{"formula": "Zn2GeSiN4", "sg": "I-42m", "case": "electrons", "xc": "r²SCAN + SOC", "peak relaxation-time-normalized power factor at 300 K [×10¹⁰ W/(m K² s)]": 2.1, "peak relaxation-time-normalized power factor at 600 K [×10¹⁰ W/(m K² s)]": 5.9, "peak relaxation-time-normalized power factor at 900 K [×10¹⁰ W/(m K² s)]": 11}
{"formula": "CdC6O4Cl2·3H2O", "sg": "C2/c", "case": "p-type transport", "xc": "r²SCAN + SOC", "remark": "The undoped crystal's own electrons and holes change the coefficient by 10 μV/K or more up to 10¹⁸ per cm³ at 900 K, and the second set's often at heavier doping and lower temperature too. Those values hang on the gap, and on giving electrons and holes the same relaxation time. r2SCAN usually makes a gap too narrow. HSE06 gives these bands a gap of 2.11 eV; The holes are so heavy that they may hop rather than move in bands, which the calculation assumes", "600 K Seebeck coefficient when doped to 1e+18 carriers per cubic centimeter [μV K⁻¹]": 752, "600 K Seebeck coefficient when doped to 1e+19 carriers per cubic centimeter [μV K⁻¹]": 554, "600 K Seebeck coefficient when doped to 1e+20 carriers per cubic centimeter [μV K⁻¹]": 355, "600 K Seebeck coefficient when doped to 1e+21 carriers per cubic centimeter [μV K⁻¹]": 153}
{"formula": "PdZn2O4", "sg": "Imma", "case": "temp. 300 K", "xc": "DFT (r2SCAN)", "grain-interior phonon thermal conductivity parallel to a at 100 nm grain size [W m-1 K-1]": 6.6, "lattice thermal conductivity along the b axis within a single 100 nm grain [W m-1 K-1]": 10, "c-axis lattice thermal conductivity of a single 100 nm grain [W m-1 K-1]": 5.8}
{"formula": "CoMnTiSi", "sg": "F-43m", "xc": "DFT (r2SCAN)", "heat capacity per unit mass at constant volume and 298 K [J g⁻¹ K⁻¹]": 0.447}
{"formula": "Pt2SrBa3O9", "sg": "P-3m1", "xc": "DFT (r2SCAN)", "remark": "has imaginary modes; without LO-TO splitting", "ω_max(Γ) [cm-1]": 757}
{"formula": "Y2SeS2", "sg": "Immm", "case": "conduction electrons", "xc": "r²SCAN + SOC", "peak relaxation-time-normalized power factor at 300 K [×10¹⁰ W/(m K² s)]": 6.4, "peak relaxation-time-normalized power factor at 600 K [×10¹⁰ W/(m K² s)]": 23, "peak relaxation-time-normalized power factor at 900 K [×10¹⁰ W/(m K² s)]": 44}
{"formula": "Sr3CaS4", "sg": "P4/mmm", "case": "at 300 K", "xc": "r²SCAN+rVV10", "Λ_median of heat-carrying phonons [nm]": 42, "median phonon group velocity (heat-carrying modes) [km s⁻¹]": 2.7, "thermal-conductivity-weighted median phonon lifetime [ps]": 15}
{"formula": "ErAsTe", "sg": "Pnma", "case": "temp. 600 K", "xc": "DFT (r2SCAN)", "frequency at 50% cumulative lattice thermal conductivity for 100 nm grains [cm-1]": 60, "frequency at 90% cumulative lattice thermal conductivity for 100 nm grains [cm-1]": 118}
{"formula": "HgCu2SiS4", "sg": "I-42m", "xc": "DFT (r2SCAN)", "phonon free energy F_ph(50 K) [meV/atom]": 40, "phonon free energy F_ph(100 K) [meV/atom]": 35, "phonon free energy F_ph(200 K) [meV/atom]": 17, "phonon free energy F_ph(298 K) [meV/atom]": -12, "phonon free energy F_ph(600 K) [meV/atom]": -139, "phonon free energy F_ph(1000 K) [meV/atom]": -367}
{"formula": "ZnCu2SiTe2S2", "sg": "C2", "xc": "DFT (r2SCAN)", "Kurtz–Perry effective second-harmonic generation coefficient d_KP [pm/V]": 37.3, "max. d_SHG (all polarizations parallel) [pm/V]": 64.4, "Miller's delta [pm/V]": 0.079}
{"formula": "SnTe2Se6", "sg": "C2/m", "case": "temp. 300 K", "xc": "r²SCAN+rVV10", "frequency at 50% cumulative lattice thermal conductivity for 100 nm grains [cm-1]": 40, "frequency at 90% cumulative lattice thermal conductivity for 100 nm grains [cm-1]": 102}
{"formula": "V3MnS8", "sg": "P63mc", "xc": "DFT (r2SCAN)", "remark": "may be too low, without LO-TO splitting", "ω_max [cm-1]": 424}